- BiCuSeO(1 0 0) slab [P4/nmm, No. 129], thickness t = 7.9 Å: RPBE electron affinity 3.60 eV
- InBP2 [R3m], (11-20) surface, 3.6 Å film: PBEsol electron affinity 4.24 eV
- ordered Mg0.5Zn0.5O(11-20) slab [R-3m, No. 166], thickness t = 7.6 Å: PBE0@PBE electron affinity 3.24 eV
- CuPt-ordered In0.5Ga0.5P(11-20) slab [R3m, No. 160], thickness t = 4.0 Å: PBE electron affinity 3.66 eV